Simulation summary

crystal; symmetry; case; functional; remark; result
delafossite PdCoO2; -; substitutional N on the O site, 7.14% N doping; WC; doubtful; mean density of states in a window of roughly ±0.4 eV centred on EF 0.498 states/eV per atom
TiMo6; P-1; neutral C at an interstitial site, periodic cell with 28 atoms; PBE; -; mean density of states in a window of roughly ±0.4 eV centred on EF 0.619 states/eV per atom
ordered W0.5Mo0.5C; P-3m1; substitutional O on the C site, 1 of 18 replaced; LDA; -; mean density of states in a window of roughly ±0.4 eV centred on EF 0.265 states/eV per atom
L10 NiCu; P4/mmm; -; PBE; doubtful; mean density of states in a window of roughly ±0.4 eV centred on EF 1.165 states/eV per atom
NbW2C2N; P3m1; O substituting for N, 1 in 4; LDA; -; mean density of states in a window of roughly ±0.4 eV centred on EF 0.149 states/eV per atom
NiAsP; Pca21; -; AM05; -; mean density of states in a window of roughly ±0.4 eV centred on EF 0.242 states/eV per atom
MoCrAl; I4mm; neutral C at an interstitial site, periodic cell with 27 atoms; r2SCAN; doubtful; mean density of states in a window of roughly ±0.4 eV centred on EF 0.621 states/eV per atom
Li2FeNiO4; I-4m2; neutral Fe on the Li site (site 1 of 2), periodic cell with 32 atoms; LDA; -; "mean density of states in a window of roughly ±0.4 eV centred on EF 0.648 states/eV per atom; spin polarization near EF -47.61 %; largest local magnetic moment (spin contribution) 2.089 μ_B"
Ca2SnGe2; P4/mbm; -; r2SCAN; -; mean density of states in a window of roughly ±0.4 eV centred on EF 0.356 states/eV per atom
MnCo2; P-3m1; substitutional Cr on the Mn site, 1 of 9 replaced; LDA; -; mean density of states in a window of roughly ±0.4 eV centred on EF 1.502 states/eV per atom
TaMoSe3Te; P3m1; substitutional I on the Te site, 1 of 4 replaced; PBE+D3(BJ); -; mean density of states in a window of roughly ±0.4 eV centred on EF 0.315 states/eV per atom
Fe5Co2Ni3; P2/m; substitutional Pt on the Fe site (site 2 of 3), 20% Pt doping; PBE; -; "mean density of states in a window of roughly ±0.4 eV centred on EF 0.962 states/eV per atom; spin polarization near EF -41.31 %; net spin magnetic moment per cell 15.76 μ_B; largest local magnetic moment (spin contribution) 2.735 μ_B"
In2AlP2Sb; P-3m1; neutral In vacancy, periodic cell with 24 atoms; SCAN; -; mean density of states in a window of roughly ±0.4 eV centred on EF 0.344 states/eV per atom
Au3CuSn4; P-3m1; As substituting for Sn (next to 3 Au and 3 Cu), 1 in 16; PBE; -; mean density of states in a window of roughly ±0.4 eV centred on EF 0.367 states/eV per atom
Li3Au; Fm-3m; neutral Au vacancy, periodic cell with 32 atoms; PBEsol; -; mean density of states in a window of roughly ±0.4 eV centred on EF 0.346 states/eV per atom
AgAl; Pm; substitutional Ga on the Al site (site 2 of 4), 1 of 16 replaced; optB88-vdW; -; mean density of states in a window of roughly ±0.4 eV centred on EF 0.309 states/eV per atom
ZrTi2C3; Immm; -; PBE; -; "mean density of states in a window of roughly ±0.4 eV centred on EF 0.169 states/eV per atom; unscreened plasma energy averaged over polarisation directions 3.313 eV; orientation-averaged ρλ product 26.84 10⁻¹⁶ Ω m²; E_mix (ref. ZrC and TiC, both Fm-3m) 67.25 meV/atom"
alpha-LiBi; -; substitutional Ag on the Bi site, 1 of 16 replaced; PBEsol; -; mean density of states in a window of roughly ±0.4 eV centred on EF 0.326 states/eV per atom
Ga4Bi3Sb; I4mm; -; PBE; -; "mean density of states in a window of roughly ±0.4 eV centred on EF 0.369 states/eV per atom; arithmetic mean of the Voigt and Reuss shear moduli 11.49 GPa; polycrystalline Young's modulus (Hill) 30.95 GPa; maximum zone-centre phonon frequency ω_max of the modelled cell 159.0 cm^-1; E_mix (ref. GaBi and GaSb, both P4/nmm) 2.426 meV/atom; Poisson's ratio (Hill) 0.347"
CaNi4PbSi2; P-6m2; -; PBE; -; mean density of states in a window of roughly ±0.4 eV centred on EF 0.591 states/eV per atom
TaWS2Se2; P-6m2; substitutional Sb on the Se site, 1 of 8 replaced; rev-vdW-DF2; doubtful; mean density of states in a window of roughly ±0.4 eV centred on EF 0.491 states/eV per atom
Ti3NiSi4; Pm; Ge substituting for Si (10-fold site), 25% Ge; LDA; -; mean density of states in a window of roughly ±0.4 eV centred on EF 0.515 states/eV per atom
PdNi4; C2/m; -; LDA; -; "mean density of states in a window of roughly ±0.4 eV centred on EF 1.642 states/eV per atom; spin polarization near EF -60.11 %; largest local magnetic moment (spin contribution) 0.705 μ_B"
NbWSe3Te; P3m1; substitutional Sb on the Se site (site 3 of 3), 1 of 12 replaced; optB88-vdW; doubtful: the average over energy may be far from the value at the Fermi level itself, and can even change the other way; mean density of states in a window of roughly ±0.4 eV centred on EF 0.580 states/eV per atom
hafnium indium carbide MAX phase; -; neutral native C interstitial, periodic cell with 32 atoms; r2SCAN; -; mean density of states in a window of roughly ±0.4 eV centred on EF 0.346 states/eV per atom
W3MoGeSi7; Amm2; neutral Si vacancy (next to 1 Mo, 5 Si and 4 W), periodic cell with 24 atoms; SCAN; -; mean density of states in a window of roughly ±0.4 eV centred on EF 0.327 states/eV per atom
Al2NP; R-3m; Si substituting for N, 1 in 7; revPBE; -; mean density of states in a window of roughly ±0.4 eV centred on EF 0.184 states/eV per atom
beta-cobalt; -; substitutional Fe impurity, 1 of 27 replaced; r2SCAN; -; "mean density of states in a window of roughly ±0.4 eV centred on EF 0.722 states/eV per atom; spin polarization near EF -63.08 %; net spin magnetic moment per cell 51.07 μ_B; largest local magnetic moment (spin contribution) 2.939 μ_B"
Au2InGa2; P63/mmc; neutral Ga vacancy, 30-atom cell; PBE; -; mean density of states in a window of roughly ±0.4 eV centred on EF 0.382 states/eV per atom
Ag6InSn; P4/mmm; neutral In vacancy, 32-atom cell; RPBE; doubtful; mean density of states in a window of roughly ±0.4 eV centred on EF 0.293 states/eV per atom
Li2RuSb2; Cmcm; -; PBEsol; -; mean density of states in a window of roughly ±0.4 eV centred on EF 0.493 states/eV per atom
anti-NiAs-type rhodium monoboride; -; substitutional C on the B site, 1 of 16 replaced; PBEsol; -; mean density of states in a window of roughly ±0.4 eV centred on EF 0.155 states/eV per atom